Calculated properties

formula	space group	method	result
Co2Ga3	P-3m1	r2SCAN meta-GGA	√⟨v_F²⟩ 4.31 10⁵ m/s; ω_p,a 5.04 eV; ω_p,b 5.04 eV; ħω_p,c 4.10 eV
Ni2Si3	P63/mmc	r2SCAN meta-GGA	√⟨v_F²⟩ 8.60 10⁵ m/s; ω_p,a 6.92 eV; ω_p,b 6.92 eV; ħω_p,c 5.09 eV
HfTa3C2	P3m1	r2SCAN meta-GGA	√⟨v_F²⟩ 3.12 10⁵ m/s; ω_p,a 3.46 eV; ω_p,b 3.46 eV; ħω_p,c 3.46 eV
A15 Mo3Sn	Pm-3n	r2SCAN meta-GGA	√⟨v_F²⟩ 5.65 10⁵ m/s
SrRh2	Fd-3m	r2SCAN meta-GGA	√⟨v_F²⟩ 4.18 10⁵ m/s; ω_p,a 4.38 eV; ω_p,b 4.38 eV; ħω_p,c 4.38 eV
Ta4GaC3	P63/mmc	r2SCAN meta-GGA	√⟨v_F²⟩ 5.17 10⁵ m/s; ω_p,a 4.20 eV; ω_p,b 4.20 eV; ħω_p,c 3.69 eV
TlTi3Te6	P-3m1	r2SCAN meta-GGA	√⟨v_F²⟩ 3.64 10⁵ m/s; ω_p,a 2.99 eV; ω_p,b 2.99 eV; ħω_p,c 0.52 eV
Sc2S	P4/nmm	r2SCAN meta-GGA	√⟨v_F²⟩ 3.79 10⁵ m/s; ω_p,a 3.16 eV; ω_p,b 3.16 eV; ħω_p,c 2.12 eV